At the r2SCAN+D3(BJ) level, a free-standing 2D crystal of NbWS4 [No. 8] (2 layers) shows a density of states within about 0.2 eV of the Fermi level of 0.406 states/eV per atom.

At the optB88-vdW level, a (10-10) film of LaRuZn (about 12 Å thick (on the ordered crystal's own axes)) shows a density of states within about 0.2 eV of the Fermi level of 0.575 states/eV per atom.

At the r2SCAN meta-GGA level, the (111) face of TaH2 [No. 225] (15.6 Å film) shows a density of states within about 0.2 eV of the Fermi level of 0.352 states/eV per atom.

At the DFT (PBEsol) level, the (110) face of Au4Ag3Sn2 [No. 12] (7.7 Å film) shows a density of states within about 0.2 eV of the Fermi level of 0.353 states/eV per atom.

At the HSE06 hybrid DFT level, CeIr2Sn2 [No. 129] shows a density of states within about 0.2 eV of the Fermi level of 0.420 states/eV per atom, a spin polarisation near the Fermi level of -1.25 % and a largest spin moment on one atom of 1.005 μB.

According to r2SCAN+rVV10, the (010) face of La2Fe2Al2C [No. 12] (6.3 Å film) has a density of states within about 0.2 eV of the Fermi level of 0.950 states/eV per atom.

At the DFT (PBEsol) level, the (101) face of NiCu2Al3 [No. 123] (11.2 Å film) shows a density of states within about 0.2 eV of the Fermi level of 0.343 states/eV per atom.

According to r2SCAN meta-GGA, Ca4Pt3Ag [No. 166] has a density of states within about 0.2 eV of the Fermi level of 0.243 states/eV per atom.